At the DFT (PBEsol) level, perovskite-structured SrTiO3 ((110) film clamped to the lattice of SrVO3, space group Imm2, pseudocubic axes a ≤ b) (remark: the same calculation in PBEsol on the r2SCAN+rVV10 structure missed its lab check) shows an optical permittivity along a of 6.26, an optical permittivity along b of 6.27 and an optical permittivity along c of 6.30. According to r2SCAN meta-GGA, an O vacancy near the interface of amorphous SiO2 on amorphous InGaZnO4 (5.4 Å into the amorphous InGaZnO4 from interface 1, at a site bonded to 2 Ga + 1 In + 1 Zn, Fermi level at the VBM of amorphous InGaZnO4, against O2 molecules) (remark: one site in one model; not checked against measurements) has a formation energy (charge 0) of 4.29 eV. According to HSE06 hybrid DFT, the Σ5 (310)[001] symmetric tilt grain boundary in rutile SnO2 (remark: not checked against measurements) has a work of separation of 1.65 J/m². At the PBEsol ΔSCF on r2SCAN+rVV10 geometries level, a Si atom (bonded to 3 H, and to 2 Mo of the surface) of intact adsorbed Si2H6 on Mo(110), with half a layer of O in threefold hollows (2×1) (coverage 0.89 per nm²) (remark: its lab check passed, but had no case like this; partly dissociated, with a bond stretched by over 18%) shows a core-level Si 2p3/2 binding energy (from the Fermi level, calibrated to one measured line) of 99.49 eV. According to r2SCAN-D4//ωB97X-D3(BJ), the gas-phase dissociative ionization e⁻ + ZrH2F2 → ZrHF2⁺ + H + 2 e⁻ (remark: not checked against measurements) has a thermochemical threshold energy at 0 K of 10.73 eV. At the rev-vdW-DF2 level, Nb substituting for one Al atom at a depth of 4.9 Å in Al/Sc-terminated Al3Sc(111) (remark: this method missed its lab check on pure metals) shows a substitution energy (Nb taken from solid Nb, Al returned to solid Al) of 1.18 eV. According to transition-state theory on ωB97M-V//r2SCAN+rVV10, the reaction [C11H19O2]* + Mo(CO)6 → [C11H19O2]Mo(CO)5* + CO at a full inhibitor layer of 2,2,6,6-tetramethyl-3,5-heptanedione (enol) (bound by Hthd + NH2* → C11H19O2* + NH3; 1.7 per nm²) on amorphous Si3N4 with 4.3 NH2 and 4.3 NH per nm² (1.16 nm² cell, gas at 10 Pa) (remark: not checked against measurements; its edge-sharing tetrahedra may be unusually reactive; one patch of a glass that a learned potential made; the slab has a lower form; with estimated vibrations) has a log10 of the net rate per site in s⁻¹, ignoring competing reactions (150 °C) of -18.8, a log10 of the net rate per site in s⁻¹, ignoring competing reactions (250 °C) of -15.2 and a log10 of the net rate per site in s⁻¹, ignoring competing reactions (350 °C) of -12.8. According to r2SCAN+rVV10, MoOF4 adsorbed on bare Ru(0001) (1.01 nm² cell) (remark: the adsorbed molecule has a nearly broken bond) has a shortest distance from the molecule's Mo to the surface's Ru of 2.58 Å, a shortest distance from the molecule's F to the surface's Ru of 2.06 Å, a shortest distance from the molecule's O to the surface's Ru of 2.11 Å, an elongation of the molecule's most stretched Mo-F bond on adsorption of 20 % and a net Bader charge of the adsorbed molecule of -1.13 e. At the r2SCAN on r2SCAN+rVV10 geometries level, the reaction Zr-O + H2O → Zr-OH + H-O of one molecule with one Zr-O bond in amorphous Zr2Al2O7 network (at one 2.28 Å bond picked as typical, with the attacked Zr bonded to 8 O, and the leaving O to 2 Al and 2 Zr at angles of 99°, 102° and 135° to the bond) (remark: not checked against measurements; a learned potential made the glass; other bonds change too; the search is unsure in glasses with a metal) shows an energy of the molecule beside the bond before it reacts (relative to the free gas and the empty glass) of 2.09 eV. According to LC-ωPBE-D3(BJ)/SMD//B3LYP-D4, the aqueous cleavage of the Zr-O bond of Zr(OH)3-OZr(OH)3 (a cluster model of ZrO2) by HF2⁻ with NH4⁺ (3 further explicit waters, etchant at 1 mol/L, its parts already together, a path on which the metal first binds the new group) (remark: this method missed its lab check; in ωB97M-V/SMD it lies below a neighboring minimum, so is no barrier from that side; includes the metal's uptake of water; the metal may hold too few waters; forms with a further bridge, which can be much lower, were left out) has a Gibbs energy of the third transition state relative to the separated reactants (Zr-F forms, 25 °C) of -87.3 kJ/mol and a Gibbs energy of the fourth transition state relative to the separated reactants (Zr-O breaks, 25 °C) of -104.9 kJ/mol. At the a collision-limit estimate on ωB97M(2)//PBE0-D3(BJ) level, the gas-phase reaction HfF4(NH2Me) → HfF4 + MeNH2 (remark: not checked against measurements) shows a log10 of an upper bound on the high-pressure rate constant in s⁻¹ (200 °C) of 5.0, a log10 of an upper bound on the high-pressure rate constant in s⁻¹ (300 °C) of 7.2 and a log10 of an upper bound on the high-pressure rate constant in s⁻¹ (400 °C) of 8.7. According to r2SCAN meta-GGA, a Ga atom (with a share of the trapped electrons; neighbours O at 1.88, 1.90 and 1.96 Å; nearest metal Ga at 2.43 Å; 3.1 Å from the defect) at interstitial H (charge -1; as a hydroxyl; nearest metals Ga at 2.4 Å, In at 2.6 Å, Ga at 2.9 Å, Ga at 3.0 Å and Ga at 3.1 Å) in amorphous In-Ga oxide (In:Ga = 1:1) (remark: such values missed their lab check; a learned potential made the glass; metals trap two of the electrons, and in HSE06 such forms are almost never as stable as charge +1; includes a lasting rearrangement of the glass) has a quadrupole coupling C_Q of ⁷¹Ga of -29.5 MHz and a field-gradient asymmetry η of 0.26. According to r2SCAN+rVV10, wurtzite AlN alloyed with Zn and Si at 16.7% and 16.7% of the cation sites, respectively ((0001) film at -3% biaxial strain, one quasi-random Al32Zn8Si8N48 cell) has a mean Born effective charge of N (perpendicular to c) of -2.52 e and a mean Born effective charge of N (along c) of -2.66 e. According to r2SCAN-D4//PBE0-D3(BJ), the gas-phase reaction InF2Cl → InF2 + Cl (remark: not checked against measurements) has a bond dissociation enthalpy at 298 K of 345.9 kJ/mol. At the r2SCAN+rVV10 level, a loss peak (mostly the O-H stretch of weakly hydrogen-bonded OH bonded to Si; the higher in wavenumber of 2 such) in the infrared difference spectrum (after less before, reacting groups only, field normal to the surface, 20 cm-1 line width) of the step O-H* + O-MoCl4* → (O)2MoCl3* + HCl (earlier: MoCl5 binds at O-H and loses Cl as HCl) on amorphous SiO2 with 4.1 OH/nm² (1.5 nm² cell) (remark: such values missed their lab check in r2SCAN+rVV10; one small patch, and a learned potential made the glass; the product may have lower forms) shows a harmonic wavenumber of 3745 cm-1. According to RPBE on rescaled r2SCAN geometries, a free-standing 0.42 nm diameter [110] nanowire of CoSi (P213) (8 atoms per repeat, as Co4Si4) (remark: not checked against measurements; partly reconstructed from the ideal cut) has an excess energy over the bulk crystal (0 K) of 1.456 eV/atom and an excess energy per nominal surface area (0 K) of 2.23 J/m². According to r2SCAN meta-GGA, an La atom dissolved interstitially in amorphous Ga2O3 (Fermi level at mid-gap) (remark: not checked against measurements; a learned potential made the glass) has a most stable charge state of 3 e. At the r2SCAN-D4//ωB97X-D3(BJ) level, the gas-phase ion-pair formation e⁻ + SnMe3(tBu) → SnMe3⁻ + tBu⁺ + e⁻ (remark: not checked against measurements) shows a thermochemical threshold energy at 0 K of 7.49 eV. According to PBE0-D3(BJ), the gas-phase reaction InF3(NCMe) → InF3 + MeCN (NCMe: acetonitrile) (remark: this method missed its lab check) has a bond dissociation enthalpy at 298 K of 104.0 kJ/mol and a reaction entropy at 298 K and 1 bar of 125 J/(mol K). At the rev-vdW-DF2 level, CH3C(O)CHCCH on (010)-oriented ScSi with a mixed Sc/Si terminating layer (crystal axes chosen so that c < a < b) (remark: the program warned about an electronic state) shows a shortest bond from adsorbate C to surface Sc of 2.29 Å, a shortest bond from adsorbate C to surface Si of 1.94 Å, a shortest bond from adsorbate O to surface Sc of 2.00 Å, a longest C-C bond length within the adsorbate of 1.50 Å and a C-O bond length within the adsorbate of 1.31 Å. At the HSE06 (partly with r2SCAN force constants) + T-matrix and Boltzmann transport level, Nb on Si's site in diamond cubic Si (Fd-3m) (charge -1, 2 unpaired electrons, no free-carrier scattering, 1e20 defects/cm³) (remark: the same calculation in r2SCAN missed its lab check on dopants that give free carriers; leaves out scattering by the defect's spin or reorientation; from a small supercell, whose images affect the defect strongly) shows a lattice thermal conductivity at 300 K (free paths limited by boundaries to 20 nm) of 12.7 W/(m K), a lattice thermal conductivity at 300 K (free paths limited by boundaries to 100 nm) of 23.3 W/(m K) and a lattice thermal conductivity at 300 K (free paths limited by boundaries to 1000 nm) of 35.3 W/(m K). According to PBEsol on r2SCAN geometries, Pd on W's site in amorphous W2N (mean over sites) (remark: not checked against measurements; a learned potential made the glass; sites were chosen for an easy hop of the host's atom) has a binding energy to a neighbouring W vacancy (positive if they attract) of 0.00 eV. At the r2SCAN+rVV10 level, the reaction O-H* + HfCl4 → O-HfCl3* + HCl at a full inhibitor layer of butanethiol (bound by BuSH + OH* → C4H9S* + H2O; 3.3 per nm²), less one molecule per cell, on amorphous HfO2 with 6.7 OH/nm² (1.19 nm² cell) (remark: not checked against measurements; an unconfirmed saddle; one patch of a glass that a learned potential made) shows a transition-state energy (relative to the separated reactants) of -0.85 eV, an activation barrier (from the adsorbed state) of 0.86 eV and a shift of the transition-state energy by the inhibitor (inhibited less uninhibited surface, each at its best site) of 0.80 eV. At the HSE06 hybrid DFT level, Zn on In's site in InGaZnO4 (P2/m) (with its cations ordered, in its lowest form at each charge) (remark: the supercell may bias an open shell's anisotropy; not checked against measurements) shows a change in formation energy at a hydrostatic volume change of -1.5% (charge 0) of -78 meV, a change in formation energy at a hydrostatic volume change of +1.5% (charge 0) of 70 meV, a change in formation energy at -2% biaxial strain in the (001) plane (charge 0) of -231 meV, a change in formation energy at +2% biaxial strain in the (001) plane (charge 0) of 154 meV, a change in formation energy at -1% strain under uniaxial stress along [100] (charge 0) of -18 meV and a change in formation energy at +1% strain under uniaxial stress along [100] (charge 0) of 12 meV.